Simulation summary

At the r2SCAN+rVV10 level, a surface Co atom (bonded to H and 9 Co, and to Al of the adsorbate; level with the adsorbate-free surface's top heavy atom) beside the adsorbed product of the step AlHMe2 → AlMe2* + H* on pristine Co(0001) (coverage = 1.19/nm2) (remark: the product may have lower forms) shows a Co–H bond length of 1.71 Å, a shortest Co–Co bond length of 2.41 Å, a maximum Co–Co bond length of 2.51 Å and a substrate–adsorbate bond distance d(Co–Al) of 2.50 Å.